Computed values

| formula | space group | case | functional | remark | result | measured |
|---|---|---|---|---|---|---|
| FeGeOS (010) surface | P212121 | 3.6 Å slab | PBEsol | - | magnetization M 0.0 μB/atom | - |
| SrIrSi | P4/nmm | - | PBEsol | - | average volume per atom 23 Å³/atom | - |
| ordered Sr0.5Ca2.5Zn2Ga | P3m1 | - | PBEsol | - | ΔHf -0.3 eV/atom | - |
| CaPd2Sn (100) surface | Pna21 | 3.7 Å slab | r2SCAN | - | mean nearest-neighbour distance 2.638 Å; vertical distance between the film's topmost and bottommost nuclei 2.635 Å; shortest interatomic contact 2.557 Å | - |
| Ta4Mo2RuCo | R-3m | neutral Mo-on-Ta antisite defect (next to 3 Co, 4 Mo and 1 Ru), supercell of 32 atoms | HSE06 | - | DOS within ~0.4 eV of EF 0.273 states/eV per atom; spin polarisation in the vicinity of the Fermi level 28.06 %; total spin moment ms of the cell 6.055 Bohr magnetons; largest local spin magnetic moment μ_spin 1.870 Bohr magnetons | - |
| Sc3VO6 | R-3 | Hf substituting for V (site 2 of 2), 1 in 4 | B1WC | - | calculated maximum gap around the Fermi energy 2.117 eV; calculated occupied-unoccupied gap 0.623 eV; total spin moment ms of the cell 7 Bohr magnetons; largest local spin magnetic moment μ_spin 2.449 Bohr magnetons | - |
| TiNb4C4 | I4/m | - | HSE06 | doubtful: it includes the strain energy of another functional's geometry | ΔHf -0.8 eV/atom | - |
| Zr4ZnGaC2 (11-20) surface | P-6m2 | 4.9 Å slab | LDA | - | calculated bandgap 0.0 eV | - |
| CoPdPt2Cu10 | Pm | - | EAM (force field) | - | bulk elastic modulus 135 GPa | - |
| Eu (11-20) surface | P63/mmc | 11.4 Å slab | HSE06 | - | WF 2.7 eV | Eu (bcc, Im-3m): work function = 2.5 eV |
| MgCdS2 | P-4m2 | (100) surface, 6.1 Å film | HSE06 | - | mean nearest-neighbour distance 2.436 Å; vertical distance between the film's topmost and bottommost nuclei 4.334 Å; shortest interatomic contact 2.368 Å | - |
| Co2NiIr2Al5 | Cm | - | MACE-MPA-0 (machine-learned potential) | - | vt (polycrystal) 3.168 km s⁻¹; elastic-constant Debye temperature TD 452.0 K | - |
| perovskite BaSnO3 | - | - | r2SCAN | - | photon energy at which the absorption coefficient reaches 10 μm⁻¹ 5.484 eV; reflectivity at 589 nm 14.08 %; optical constant n at 589 nm 2.196; imaginary refractive index (589 nm) 0.089; optical constant n at 193 nm 2.623; imaginary refractive index (193 nm) 0.508 | refractive index = 2.2 (cubic perovskite, single crystal, at 400 nm) |
| Ta8Pt | Fmmm | Ti substituting for Ta (next to 8 Ta), 1 in 32 | r2SCAN+D3(BJ) | doubtful: it includes the strain energy of another functional's geometry | substitutional energy 0.2 eV | - |
| InBP2 | P3m1 | (11-20) surface, 7.2 Å film | HSE06 | - | ionization potential (IP) 5.4 eV | - |
| ordered CuIn0.5Al0.5SSe | C2 | neutral vacancy on the Al sublattice, 32-site supercell, all Δμ = 0 relative to the elemental phases | rMS-RPBEl | doubtful: it includes the strain energy of another functional's geometry | E_form 3.3 eV | - |
| ordered Ga0.5Al1.5NP (11-20) surface | P3m1 | 8.7 Å slab | r2SCAN+rVV10 | - | surface energy 0.6 J/m2 | - |
| Ag2ZnIn | I4/mmm | (100) surface, 6.2 Å film | r2SCAN+SOC | doubtful: it includes the strain energy of another functional's geometry | surface energy 0.9 J/m2 | - |
| Ti10Sn7 | P-31m | vanadium atom occupying a Ti lattice site (14-fold site), 1 in every 20 substituted | r2SCAN+SOC | - | substitutional energy 0.7 eV | - |
| HfZr4TiN6 | Pm | B atom occupying a N lattice site (next to 2 Ti and 4 Zr), 1 in every 12 substituted | PBEsol | - | DOS within ~0.4 eV of EF 0.325 states/eV per atom | - |
| ordered In0.6Ga0.4N | Cm | neutral vacancy on the In sublattice (site 1 of 3), supercell of 30 atoms | HSE06 | - | calculated maximum gap around the Fermi energy 0.367 eV; calculated occupied-unoccupied gap 0.367 eV; total spin moment ms of the cell 3 Bohr magnetons; largest local spin magnetic moment μ_spin 0.574 Bohr magnetons | - |
| β-GaS | - | - | LDA | - | calculated maximum gap around the Fermi energy 1.477 eV; calculated occupied-unoccupied gap 1.477 eV | band gap = 2.5 eV |
| HfNi4Al3 | R-3m | Cd atom occupying an Al lattice site (8-fold site), 1 in every 12 substituted | HSE06 | doubtful: it includes the strain energy of another functional's geometry | substitutional energy 1.4 eV | - |
| Ti5Ru6Sb (001) surface | Immm | 13.0 Å slab | HSE06 | - | calculated bandgap 0.0 eV | - |
| Rb2AgRhCl6 | Fm-3m | - | PET-OMat-S (machine-learned potential) | - | lowest zone-centre optic mode frequency (negative when imaginary) -38.29 cm-1 | - |
| Zr2TiGa2 | P4/mbm | - | PBEsol | - | magnetization M 0.2 μB/atom | - |
| Ta2W3S10 | Cm | sheet, 1 layer | r2SCAN-L | - | DOS within ~0.2 eV of EF 0.320 states/eV per atom | - |
| SmTlSe2 | R-3m | - | PBEsol | - | DOS within ~0.4 eV of EF 1.964 states/eV per atom; spin polarisation in the vicinity of the Fermi level 91.05 %; largest local spin magnetic moment μ_spin 5.234 Bohr magnetons | - |
| M'-LuTaO4 | - | vanadium atom occupying a Ta lattice site, 1 in every 4 substituted | HSE06 | doubtful: it includes the strain energy of another functional's geometry | substitutional energy 2.3 eV | - |
| YInSe3 | R3m | atomically thin sheet, 1 monolayer | HSE06+D3(BJ) | - | calculated direct band gap 1.170 eV | - |
| Ir2ZnGa | Fm-3m | Si substituting for Ga, 1 in 8 | TM | doubtful: it includes the strain energy of another functional's geometry | substitutional energy -0.9 eV | - |
| Zr4IrPt | P4/mcc | - | optB88-vdW | - | DOS within ~0.4 eV of EF 1.179 states/eV per atom | - |